Simulation summary

GGA-PBE run on W2Mo2STe7 (Cm) finished: CBM effective mass = 0.59 m₀
rev-vdW-DF2 run on TiSnS2Se2 (P3m1) (remark: doubtful: the gap is so narrow that the bands may be crossed or inverted) finished: calculated Eg (direct) = 0.259 eV
PET-OMAD-S (machine-learned potential) run on Sn8STe7 (Pmmm), under biaxial strain of -2% in the (100) plane finished: mean atomic volume = 29.4 A^3/atom
TPSS run on InSbS3 (R3m) finished: hole conductivity effective mass (directional harmonic mean) = 0.678 m₀